Computed values

crystal & space group & functional & film's extinction coefficient k at 365 nm & film's refractive index n at 365 nm \\
\hline
Mo3Al2Ge4 (molybdenum aluminum germanide) & C2 & r²SCAN, with independent particles & 2.46 & 3.88 \\
wurtzite indium antimonide & P63mc & r²SCAN with the gap of HSE06, with independent particles & 2.95 & 3.68 \\